| crystal | symmetry | case | functional | remark | result |
|---|---|---|---|---|---|
| Al1 Hf1 | Cmcm, No. 63 | Hf_i, one host Al atom pushed out of its lattice position | PBEsol + defect scattering theory | not checked against measurements; less reliable, as a host atom has left its site; may depend on the cell's size | average residual resistivity per at.% over crystal directions, dilute limit 54.8 μΩ cm per at.% |
| titanium disilicide | Fddd, No. 70 | Fe_Si, a < b < c axis setting | PBEsol + defect scattering theory | not checked against measurements | average residual resistivity per at.% over crystal directions, dilute limit 27.8 μΩ cm per at.% |
| palladium silicide | P-62m, No. 189 | Pd_Si, Si site, Wyckoff 2c | RPBE + defect scattering theory | not checked against measurements; the crystal distorts easily, so it may depend on the cell; may not be converged with the cell's size; a host atom left its site as it relaxed; may depend on the cell's size | average residual resistivity per at.% over crystal directions, dilute limit 51.4 μΩ cm per at.% |
| rhodium aluminide | Pm-3m, No. 221 | N substituting for Al in an off-center position | LAK + defect scattering theory | not checked against measurements | residual resistivity increase per at.% of defects, dilute limit 38.8 μΩ cm per at.% |
| nickel monoaluminide | Pm-3m, No. 221 | Mo_Ni | PBEsol + defect scattering theory | not checked against measurements | residual resistivity increase per at.% of defects, dilute limit 13.0 μΩ cm per at.% |
| zirconium trialuminide | I4/mmm, No. 139 | Ni substituting for Zr in an off-center position, Strukturbericht D0_23 | r²SCAN + defect scattering theory | not checked against measurements | average residual resistivity per at.% over crystal directions, dilute limit 48.2 μΩ cm per at.%; a-axis residual resistivity per atomic percent in the dilute limit 36.6 μΩ cm per at.%; Δρ0,c per at.% in the dilute limit 71.4 μΩ cm per at.% |
| scandium trialuminide | Pm-3m, No. 221 | B_Al | PBEsol + defect scattering theory | not checked against measurements | residual resistivity increase per at.% of defects, dilute limit 6.54 μΩ cm per at.% |
| ditantalum silicide | I4/mcm, No. 140 | Si_i | RPBE + defect scattering theory | not checked against measurements; a host atom left its site as it relaxed; spin-orbit coupling would change it | average residual resistivity per at.% over crystal directions, dilute limit 35.0 μΩ cm per at.% |
| niobium | Im-3m, No. 229 | Sn_Nb | PBEsol + defect scattering theory | - | residual resistivity increase per at.% of defects, dilute limit 5.40 μΩ cm per at.% |
| Ir | Fm-3m | Pb on Ir's site | RPBE + defect scattering theory | - | residual resistivity increase per at.% of defects, dilute limit 4.34 μΩ cm per at.% |
| Al5 W1 | P6_322, No. 182 | Al_W | RPBE + defect scattering theory | not checked against measurements; only the initial slope, as a whole at.% may add far less | average residual resistivity per at.% over crystal directions, dilute limit 114 μΩ cm per at.% |
| Al3 Pt2 | P-3m1, No. 164 | N substituting for Pt in an off-center position | r²SCAN + defect scattering theory | not checked against measurements | average residual resistivity per at.% over crystal directions, dilute limit 34.3 μΩ cm per at.%; a-axis residual resistivity per atomic percent in the dilute limit 25.8 μΩ cm per at.%; Δρ0,c per at.% in the dilute limit 51.2 μΩ cm per at.% |
| Al3Hf | I4/mmm | Al vacancy, the 2b Al site, D022 structure | r²SCAN + defect scattering theory | not checked against measurements | average residual resistivity per at.% over crystal directions, dilute limit 14.9 μΩ cm per at.%; a-axis residual resistivity per atomic percent in the dilute limit 7.93 μΩ cm per at.%; Δρ0,c per at.% in the dilute limit 29.0 μΩ cm per at.% |
| dinickel silicide | Pnma, No. 62 | Al_Ni, Ni 4c site with nearest-neighbor Si at 2.29 Å | r²SCAN + defect scattering theory | not checked against measurements | average residual resistivity per at.% over crystal directions, dilute limit 15.1 μΩ cm per at.%; a-axis residual resistivity per atomic percent in the dilute limit 12.3 μΩ cm per at.%; b-axis residual resistivity per atomic percent in the dilute limit 16.0 μΩ cm per at.%; Δρ0,c per at.% in the dilute limit 16.9 μΩ cm per at.% |
| RhSi | Pnma | off-center O on Si's site | LAK + defect scattering theory | not checked against measurements; only the initial slope, as a whole at.% may add far less | average residual resistivity per at.% over crystal directions, dilute limit 312 μΩ cm per at.% |
| tungsten disilicide | I4/mmm, No. 139 | O_i | r²SCAN + defect scattering theory | not checked against measurements; only the initial slope, as a whole at.% may add far less | average residual resistivity per at.% over crystal directions, dilute limit 35.9 μΩ cm per at.%; a-axis residual resistivity per atomic percent in the dilute limit 25.0 μΩ cm per at.%; Δρ0,c per at.% in the dilute limit 57.6 μΩ cm per at.% |